Calculated properties

compound, space group, system, functional, remark, result
monoclinic zirconium dioxide, -, "complex of silicon replacing zirconium and an oxygen-site vacancy, charge +1, spin 1/2, on the O site with 3 Zr at a mean 2.09 Å, about C1 symmetry, nucleus: O with 4 Zr at 2.16 to 2.35 Å, 5.96 Å from the atom with the most spin", PBEsol on HSE06 geometries, this charge is never the stable one, isotropic hyperfine interaction with the oxygen-17 nucleus -19.4 MHz; A_dip(¹⁷O) (A∥ = A_iso + 2A_dip) -1.23 MHz; eQV_zz/h at the ¹⁷O nucleus -1.21 MHz; spin density integrated over the atom's Voronoi cell 0.014 electrons
rock-salt magnesia, -, "titanium replacing magnesium, charge 0, spin 1, about C2h symmetry, nucleus: O with 5 Mg at 2.03 to 2.10 Å and 1 Ti at 2.19 Å, 2.19 Å from the atom with the most spin, mean of 2 alike", DD-PBE0 on HSE06 geometries, -, isotropic hyperfine interaction with the oxygen-17 nucleus 0.97 MHz; A_dip(¹⁷O) (A∥ = A_iso + 2A_dip) 1.56 MHz; eQV_zz/h at the ¹⁷O nucleus -0.17 MHz; spin density integrated over the atom's Voronoi cell 0.052 electrons
ordered Hf₀.₅Zr₀.₅O₂, "Pc, No. 7", "complex of lanthanum replacing hafnium and an oxygen-site vacancy, polar orthorhombic phase, Hf and Zr in alternate (001) planes, charge -2, spin 1/2, on the O site with 2 Hf and 1 Zr at a mean 2.11 Å, about C1 symmetry, nucleus: O with 2 Hf at 2.12 to 2.23 Å and 2 Zr at 2.17 to 2.19 Å, 2.19 Å from the atom with the most spin", HSE, -, isotropic hyperfine interaction with the oxygen-17 nucleus -5.83 MHz; A_dip(¹⁷O) (A∥ = A_iso + 2A_dip) -4.49 MHz; eQV_zz/h at the ¹⁷O nucleus 1.02 MHz; EFG asymmetry parameter η 0.85; spin density integrated over the atom's Voronoi cell 0.058 electrons; s contribution to the site's PAW-sphere spin magnetisation 0.001 electrons
hafnia, "Pca2₁, No. 29", "complex of carbon replacing oxygen and zirconium replacing hafnium, charge +1, spin 1/2, on the O site with 4 Hf at a mean 2.18 Å, about C1 symmetry, nucleus: O with 3 Hf at 2.04 to 2.15 Å, 2.72 Å from the atom with the most spin", HSE, the electron may be partly the host's own, isotropic hyperfine interaction with the oxygen-17 nucleus -10.3 MHz; A_dip(¹⁷O) (A∥ = A_iso + 2A_dip) -5.43 MHz; eQV_zz/h at the ¹⁷O nucleus 1.67 MHz; EFG asymmetry parameter η 0.27; spin density integrated over the atom's Voronoi cell 0.036 electrons; s contribution to the site's PAW-sphere spin magnetisation 0.001 electrons
α-aluminum oxide, -, "iridium replacing aluminum, charge -1, spin 1/2, about C1 symmetry, nucleus: O with 4 Al at 1.80 to 2.02 Å, 4.3 Å from the atom with the most spin", DD-PBE0 on HSE06 geometries, -, isotropic hyperfine interaction with the oxygen-17 nucleus -5.24 MHz; A_dip(¹⁷O) (A∥ = A_iso + 2A_dip) -0.67 MHz; spin density integrated over the atom's Voronoi cell 0.004 electrons
low quartz (silicon dioxide), -, "complex of carbon replacing oxygen and interstitial potassium, charge +1, spin 1, about C1 symmetry, nucleus: O with 2 Si at 1.61 to 1.62 Å, 2.77 Å from the atom with the most spin", r2SCAN on HSE06 geometries, in a test radical the isotropic part was over 25% off the all-electron value, isotropic hyperfine interaction with the oxygen-17 nucleus -2.48 MHz; A_dip(¹⁷O) (A∥ = A_iso + 2A_dip) -2.85 MHz
β-gallium(III) oxide, -, "silver replacing gallium, charge 0, spin 1, on the Ga site with 6 O at a mean 2.00 Å, about Cs symmetry, nucleus: O with 2 Ga at 1.83 to 1.93 Å and 1 Ag at 2.11 Å, 2.11 Å from the atom with the most spin, mean of 2 alike", HSE, -, isotropic hyperfine interaction with the oxygen-17 nucleus -34.4 MHz; A_dip(¹⁷O) (A∥ = A_iso + 2A_dip) -19.6 MHz; eQV_zz/h at the ¹⁷O nucleus 6.12 MHz; EFG asymmetry parameter η 0.35; spin density integrated over the atom's Voronoi cell 0.229 electrons; s contribution to the site's PAW-sphere spin magnetisation 0.010 electrons
B4 zinc(II) oxide, -, "complex of silver replacing zinc and fluorine replacing oxygen, charge +1, spin 1/2, about Cs symmetry, nucleus: O with 3 Zn at 1.98 to 1.99 Å and 1 Ag at 2.14 Å, 2.14 Å from the atom with the most spin", r2SCAN on HSE06 geometries, in a test radical the isotropic part was over 25% off the all-electron value, isotropic hyperfine interaction with the oxygen-17 nucleus -58.7 MHz; A_dip(¹⁷O) (A∥ = A_iso + 2A_dip) -35.3 MHz
IGZO, "P2/m, No. 10", "complex of hafnium replacing indium and a zinc-on-gallium antisite defect, Ga and Zn ordered in rows, charge +1, spin 1/2, on the In site with 6 O at a mean 2.19 Å, about Cs symmetry, nucleus: O with 1 Ga at 1.95 Å and 3 In at 2.18 to 2.25 Å, 2.69 Å from the atom with the most spin", r2SCAN on HSE06 geometries, in a test radical the isotropic part was over 25% off the all-electron value, isotropic hyperfine interaction with the oxygen-17 nucleus -2.62 MHz; A_dip(¹⁷O) (A∥ = A_iso + 2A_dip) -6.15 MHz
hexagonal lanthana, -, "complex of fluorine replacing oxygen and germanium replacing lanthanum, charge -1, spin 1/2, on the O site with 4 La at a mean 2.39 Å, about C1 symmetry, nucleus: O with 1 Ge at 1.93 Å and 3 La at 2.37 to 2.56 Å, 1.93 Å from the atom with the most spin", DD-PBE0 on HSE06 geometries, this charge is never the stable one, isotropic hyperfine interaction with the oxygen-17 nucleus -7.80 MHz; A_dip(¹⁷O) (A∥ = A_iso + 2A_dip) -10.3 MHz; eQV_zz/h at the ¹⁷O nucleus -2.65 MHz; spin density integrated over the atom's Voronoi cell 0.074 electrons
rutile stannic oxide, "P4₂/mnm, No. 136", "iridium replacing tin, charge +2, spin 1/2, about D2h symmetry, nucleus: O with 1 Ir at 1.95 Å and 2 Sn at 2.11 to 2.16 Å, 1.95 Å from the atom with the most spin, mean of 4 alike", PBEsol on HSE06 geometries, -, isotropic hyperfine interaction with the oxygen-17 nucleus -3.60 MHz; A_dip(¹⁷O) (A∥ = A_iso + 2A_dip) -13.8 MHz; eQV_zz/h at the ¹⁷O nucleus -4.52 MHz; spin density integrated over the atom's Voronoi cell 0.089 electrons
tetragonal SrTiO3, I4/mcm, "Mn on Ti's site, charge -1, spin 2, about C1 symmetry, nucleus: O with 1 Ti at 1.93 Å, 1 Mn at 1.94 Å and 4 Sr at 2.71 to 2.79 Å, 1.94 Å from the atom with the most spin", DD-PBE0 on HSE06 geometries, some of the distortion may be the host's own, isotropic hyperfine interaction with the oxygen-17 nucleus -0.03 MHz; A_dip(¹⁷O) (A∥ = A_iso + 2A_dip) 1.34 MHz; eQV_zz/h at the ¹⁷O nucleus -3.00 MHz; spin density integrated over the atom's Voronoi cell 0.021 electrons
zircon-type hafnium orthosilicate, -, "cobalt replacing hafnium, charge -3, spin 1, about C2v symmetry, nucleus: O with 1 Si at 1.60 Å, 1 Hf at 2.10 Å and 1 Co at 2.15 Å, 2.15 Å from the atom with the most spin, mean of 2 alike", PBEsol on HSE06 geometries, -, isotropic hyperfine interaction with the oxygen-17 nucleus -17.9 MHz; A_dip(¹⁷O) (A∥ = A_iso + 2A_dip) -1.80 MHz; eQV_zz/h at the ¹⁷O nucleus -2.17 MHz; spin density integrated over the atom's Voronoi cell 0.014 electrons
ZrSiO4, I41/amd, "N on O's site next to a vacancy of O, charge 0, spin 1/2, about Cs symmetry, nucleus: O with 1 Si at 1.63 Å and 2 Zr at 2.13 to 2.26 Å, 1.63 Å from the atom with the most spin, mean of 2 alike", HSE, this charge is never the stable one, isotropic hyperfine interaction with the oxygen-17 nucleus -24.0 MHz; A_dip(¹⁷O) (A∥ = A_iso + 2A_dip) -6.66 MHz; eQV_zz/h at the ¹⁷O nucleus -2.86 MHz; EFG asymmetry parameter η 0.79; spin density integrated over the atom's Voronoi cell 0.042 electrons; s contribution to the site's PAW-sphere spin magnetisation 0.003 electrons
alpha-quartz germania, -, "hafnium replacing germanium, charge +1, spin 1/2, about C1 symmetry, nucleus: O with 2 Ge at 1.71 to 1.75 Å, 2.83 Å from the atom with the most spin", r2SCAN on HSE06 geometries, in a test radical the isotropic part was over 25% off the all-electron value, isotropic hyperfine interaction with the oxygen-17 nucleus -1.28 MHz; A_dip(¹⁷O) (A∥ = A_iso + 2A_dip) -7.06 MHz
rutile TiO2, P42/mnm, "Pd on Ti's site, charge -2, spin 1, about D2h symmetry, nucleus: O with 2 Ti at 1.86 Å and 1 Pd at 2.10 Å, 2.1 Å from the atom with the most spin, mean of 2 alike", PBEsol on HSE06 geometries, -, isotropic hyperfine interaction with the oxygen-17 nucleus -31.9 MHz; A_dip(¹⁷O) (A∥ = A_iso + 2A_dip) -3.65 MHz; eQV_zz/h at the ¹⁷O nucleus -3.37 MHz; spin density integrated over the atom's Voronoi cell 0.057 electrons